DFT results

1. V_O near the a-HfO$_{2}$/a-In$_{2}$O$_{3}$ interface, layer: amorphous In$_{2}$O$_{3}$, distance from interface 2: 0.3 Å, bonded atoms: 2 Hf + 2 In: HISS (remark: one site in one model; shallow levels aren't counted; the defect moves or rebonds away from this site; a lower structure may be missing) equilibrium charge state over the entire bandgap of amorphous In$_{2}$O$_{3}$ 2 e